First-principles data

- cubic Tl$_{3}$TaS$_{4}$ [P-43m]: HSEsol computed least direct gap 2.13 eV, density 5.52 g/cm³; vs observed: Tl3TaS4 (I-43m): optical gap = 2.6 eV (optical transmittance edge)
- Cs₂ThBr₆ [Fm3̄m, #225]: HSEsol computed least direct gap 5.30 eV, computed band gap with spin-orbit coupling 5.13 eV, density 4.62 g/cm³, energy above competing phases -62 meV/atom
- RaBaW2O8 [I-4]: hybrid DFT (HSE06) computed least direct gap 6.47 eV, density 6.78 g/cm³, energy above competing phases 2 meV/atom
- cubic K$_{2}$MnVF$_{6}$ [Fm-3m]: hybrid DFT (HSE06) computed least direct gap 3.49 eV
- tetragonal anhydrous zinc sulfate [I-4]: DFT (PBE) computed least direct gap 4.98 eV
- BaPtO₂ [Cmcm, #63]: hybrid DFT (HSE06) computed least direct gap 3.51 eV, density 7.85 g/cm³, energy above competing phases -10 meV/atom
- orthorhombic Ti$_{3}$Rh$_{3}$Sb$_{2}$As [Imm2]: hybrid DFT (HSE06) computed least direct gap 1.66 eV
- monoclinic Cs$_{4}$TlBr$_{5}$ [C2/m]: hybrid DFT (HSE06) computed least direct gap 5.01 eV